We ran HSE06-D3(BJ)//r2SCAN+rVV10 on the etch step *Ti + *OH + HBr(g) → *Ti-Br + H2O(g) (HBr turning OH into H2O) on hydroxylated TiO₂(001) (anatase), 4.7 terminal OH nm⁻² (surface unit cell of 1.28 nm²) (remark: not checked against measurements; a barrierless path may exist; a higher saddle may lie on the way; the saddle covers only a later part of the step; the saddle covers only part of the step) and found that its reverse barrier (from the adsorbed products) is 0.40 eV.

We ran rev-vdW-DF2//r2SCAN+rVV10 on the etch step (*Si)SiF3 + HF(g) + H2O(g) → *SiH + H2O(g) + SiF4(g) (HF breaking the last Si-Si back bond, with H2O as the proton's relay; once the site has reacted with 2 HF) on (100) surface of Si₀.₅Ge₀.₅ in the 2×1 reconstruction with one H at each end of every dimer (before its 2.33 Å bond breaks, the reacting Si has bonded neighbors F at 1.58, 1.59, 1.59 Å and Si at 2.33 Å, simulation cell area 1.22 nm²) (remark: r2SCAN+rVV10 missed its lab check on barriers; a higher saddle may lie on the way; may include the relief of strain in an etched pit; one random arrangement of the alloy; the saddle covers only a later part of the step; the saddle covers only part of the step) and found that its reverse barrier (from the adsorbed products) is 2.40 eV.

When the reaction GeH4(g) → GeH3* + H* (dissociative adsorption) at two neighbouring atoms of a step's edge (bare Si and bare Si) on otherwise H-covered 4H-SiC(000-1) with bilayer steps (2.62 nm² cell) is calculated with HSE06-D3(BJ)//r2SCAN+rVV10 (remark: r2SCAN+rVV10 missed its lab check on barriers; a barrierless path may exist; a spin crossing wasn't calculated; its electronic state is in doubt), the reverse barrier is 3.10 eV.

We ran r2SCAN+rVV10 on the etch step (*O)2SnF2 + HF(g) + H2O(g) → (*O)SnF3···*OH + H2O(g) (HF adding across the Sn-O back bond, with H2O as the proton's relay; once the site has reacted with 1 HF; Sn in place of the reacting Si atom; the site also has a dative bond to *OH) on SiO₂(101) surface in the α-cristobalite phase with a silanol number of 4.9 OH/nm² (single silanols) (1.63 nm² supercell) (remark: this method missed its lab check on barriers; a barrierless path may exist; a higher saddle may lie on the way; the product is barely a minimum; the saddle covers only a later part of the step; the saddle covers only part of the step) and found that its reverse barrier (from the adsorbed products) is 0.01 eV.

When an N vacancy near the interface of Al2O3 on GaN(0001) (6.2 Å into the GaN from interface 2, the N face, (000-1), of GaN against Al2O3, total charge +2, reaction: H in the N vacancy → the vacancy + H on a nearby anion) is calculated with DFT-r2SCAN (remark: one path at one site in one model; the products have a lower arrangement; not checked against measurements), the reverse barrier is 0.88 eV and the reaction energy (final less initial state) is 1.35 eV.

When the etch step *TiF2 + HF(g) → *TiF2-F + H (on 1 O) (HF splitting its H-F bond; once the site has reacted with 2 HF) on TiO₂ termination of the clean tetragonal SrTiO₃(001) surface (surface unit cell of 1.21 nm²) is calculated with r2SCAN+rVV10 (remark: not checked against measurements; a barrierless path may exist; a lower path may exist; other bonds change too; the product isn't quite the equation's; the reference surface relaxed to a lower form), the reverse barrier is 1.53 eV.

When the etch step (*N)2SiF2 + HF(g) → (*N)SiF3 + *NH (HF breaking the Si-N back bond, with a neighbouring group of the surface as the proton's relay; once the site has reacted with 1 HF; the site also has a dative bond to *NH) on amorphous Si3N4 with 4.3 NH2 and 4.3 NH per nm² (at the Si that starts bonded to F at 1.64, F at 1.68, N at 1.86, N at 1.96 and N at 1.97 Å, whose 1.86 Å bond breaks, 1.16 nm² cell) is calculated with r2SCAN+rVV10 (remark: this method missed its lab check on barriers; its edge-sharing tetrahedra may be unusually reactive; one patch of a glass that a learned potential made; one site of one small amorphous model; other bonds change too; the surface is metastable, as it has a lower form), the reverse barrier is 4.37 eV.

When a •N≡Si2Ga center near the Si₃N₄ interface with polar Al₀.₂₅Ga₀.₇₅N surfaces (1.1 Å into the amorphous Si3N4 from interface 1, the metal face, (0001), of Al0.25Ga0.75N against Si3N4, total charge 0, reaction: N-H + H′2 → N-H′ + HH′) is calculated with r2SCAN+rVV10 (remark: one path at one site in one model; an end point may not be fully relaxed; more than one step, with one saddle converged; not checked against measurements), the reverse barrier is 1.82 eV.